Computed values

Ba2CaMg2 (P21/m) by r2SCAN → average Bader volume of Ba 43.4 Å3, average Bader volume of Ca 25.6 Å3, average Bader volume of Mg 51.1 Å3